| compound | space group | case | method | remark | result |
|---|---|---|---|---|---|
| NiMg3O4 | Pm-3m | temperature: 300 | PBEsol | without scattering by spins | maximum directional κ_lat at room temperature from the phonon BTE with PBEsol force constants 33.49 W/m·K; directionally averaged isotopically pure lattice thermal conductivity κ_lat at room temperature from the Boltzmann transport equation with the PBEsol functional 35.52 W/m·K; PBEsol lattice thermal conductivity κ_a at room temperature from the Peierls–Boltzmann equation 33.49 W/m·K; PBEsol phonon thermal conductivity in the b direction at room temperature from Boltzmann transport theory 33.49 W/m·K; κ_L along the c axis at room temperature from the phonon BTE with PBEsol 33.49 W/m·K |
| ZrDy2N3 | P-3m1 | - | r2SCAN | - | bulk modulus B_0 206 GPa |
| ZrNa2N2 | P-3m1 | - | phonons alone in r2SCAN, at 300 K | - | mean free path of conduction electrons at room temperature with the r2SCAN meta-GGA 17.7 nm |
| Bi2NdO4Cl | P4/mmm | - | HSE06 | 4f levels left out | computed minimum direct energy gap 2.79 eV |
| Pu2Mo2C3 | C2/m | - | r2SCAN | - | volume 14.8 Å3/atom |
| Na2PtO6H6 | P-3 | - | r2SCAN+rVV10 | - | ε(0) 5.9 |
| TlCa3N | Pm-3m | - | r2SCAN | - | magnetic moment 0.00 Bohr magnetons per atom |
| CsSbS2 | P21/c | - | r2SCAN with independent particles and HSE06's gap | - | Abbe value 8.0; polarization-dependent absorption edge shift 0.16 eV; high-frequency dielectric constant ε_∞ in the independent-particle approximation 5.80; photovoltaic efficiency limit for an absorber thickness of 500 nm 6.0 %; optical absorption coefficient α at 589 nm 0.00 per μm |
| NaSb3O4Cl2 | Amm2 | temperature: 300, mass of: Cl, mass: 127.0 | Boltzmann equation in r2SCAN+rVV10, with Cl's mass set to 127 | - | average lattice thermal conductivity at room temperature (BTE, r2SCAN) with the atomic mass of one element changed 2.49 W/m·K; maximum directional κ_L at room temperature from the r2SCAN phonon Boltzmann transport equation with one element's mass modified 3.12 W/m·K; lattice thermal conductivity along the least conductive direction at room temperature (BTE, r2SCAN, one element's atomic mass modified) 1.28 W/m·K; κ_L,max/κ_L,min at room temperature (r²SCAN, BTE, mass of one element modified) 2.44; isotopically pure average lattice thermal conductivity at room temperature (r2SCAN, BTE, one element's mass changed) 2.53 W/m·K; mean phonon Γ/ω at room temperature (r2SCAN BTE, atomic mass of one species altered) 4.00 % |
| (0 0 1) GaAsSe surface | Pnma | - | r2SCAN+rVV10 | - | E_vac − E_VBM 5.46 eV |
| La9Pb3C2 | P-3m1 | - | r2SCAN | the magnetic order is undecided | largest atom-resolved magnetic moment 0.07 Bohr magnetons; magnetic polarization J 0.05 T; magnitude of the spin polarisation of the Fermi-level density of states 1 % |
| (10-10) Sr2K2Si2O7 surface | P-31m | - | r2SCAN | - | E_vac − E_VBM 3.56 eV |
| Sn6NiPr2 | Amm2 | - | r2SCAN | - | volume 26.1 Å3/atom |
| (2 1 3) SnHgAg2Te4 surface | I-4 | - | r2SCAN+rVV10 | - | specific surface energy 0.42 J/m² |
| GaV2C MAX phase | - | - | r2SCAN | - | heat of formation -0.57 eV atom⁻¹ |
| In3SbSe2 | I4/mmm | (112) surface | r2SCAN+rVV10 | - | WF 4.28 eV |